r2SCAN meta-GGA run on NaAg2Bi (P6/mmm) finished: volume = 34 A^3/atom